Al₄AuPdY₂ (Amm2, orthorhombic), neutral V_Y (next to 10 Al, 2 Au, 3 Pd and 2 Y), 32-atom host supercell
functional: rev-vdW-DF2
DOS within ~0.4 eV of EF: 0.403 states/eV per atom

Ag₃Au₈In₂ (Cmmm, orthorhombic), neutral Au_Ag (12-fold site), 26-atom host supercell
functional: BEEF-vdW
DOS within ~0.4 eV of EF: 0.314 states/eV per atom